ordered SrSe0.25Te0.75 [#65] | r2SCAN | elastic Debye temperature: 225.9 K
RhIrFeV [#119], Al on the Fe site, 1 in 8 | PBEsol (remark: doubtful) | lattice constant a: 3.813 Å | lattice constant c: 7.126 Å | mean distance from the doped site to its 12 nearest neighbours: 2.676 Å | change in volume per atom: 0.691 %
Co2Ti2ZrSi3 [#63] | HSE06 | formation energy: -0.70 eV per atom
Ga2Cu3Pd4 [#164], (10-10) face, 3.6 Å film | PBEsol | surface energy: 1.74 J/m²
TiZnO3 [#36], (110) face, 11.8 Å film | HSE06 | mean distance to the nearest neighbour: 1.845 Å | distance between the film's outermost nuclei: 12.04 Å | shortest distance between two atoms: 1.741 Å
SnPb2MgS4 [#2], neutral native Mg interstitial, 32-atom cell | PBEsol | calculated widest gap near the Fermi level: 0.370 eV | calculated gap between filled and empty levels: 0.000 eV
Pt3Ag4 [R3], Au substituting for Ag (site 1 of 2), 1 in 16 | r2SCAN | lattice constant a: 7.521 Å | lattice constant c: 6.977 Å | mean distance from the doped site to its 12 nearest neighbours: 2.854 Å | change in volume per atom: 0.070 %
GaNaSi [#194] | r2SCAN | hole mass (harmonic mean over directions): 0.196 m_e
TaZrAlO6 [#102], neutral O vacancy defect (site 3 of 3), 36-atom cell, from the pure elements | MACE-MPA-0 (machine-learned potential) | formation energy: 5.10 eV
Mo5Ta [#164] | r2SCAN | lattice constant a: 4.493 Å | lattice constant c: 5.481 Å | density: 11.45 g/cm³ | mean distance to the nearest neighbour: 2.733 Å | shortest distance between two atoms: 2.730 Å
Cu3YLa2O6 [#12], (110) face, 10.8 Å film | PBEsol | ionization energy: 3.87 eV
Sr2PtLi [Cm] | r2SCAN | volume: 32.8 Å³ per atom